{"formula": "SrRu2Sb2", "sg": "I4/mmm", "xc": "DFT-r2SCAN", "bulk modulus [GPa]": 87}
{"formula": "Ta2NbSe4", "sg": "C2/m", "xc": "DFT-r2SCAN", "bulk modulus [GPa]": 94}
{"formula": "La5Ag3", "sg": "P4/mmm", "xc": "DFT-r2SCAN", "bulk modulus [GPa]": 38}
{"formula": "ordered Sc2Hf0.5Zr0.5", "sg": "C2/c", "xc": "DFT-r2SCAN", "bulk modulus [GPa]": 67}